r2SCAN+rVV10 predicts that orthorhombic YBeSi2 (Cmcm) has a theoretical energy gap of 0.00 eV.